Simulation summary

We ran HSE06 on the (Si_Al–Zn_Al) defect complex in aluminum nitride (spin-1/2 center with charge +1 and roughly C1 symmetry) and found that its net spin on all the Al atoms is 0.00 electrons, its net spin on all the N atoms is 0.95 electrons, its net spin on all the Si atoms is 0.00 electrons and its net spin on all the Zn atoms is 0.05 electrons.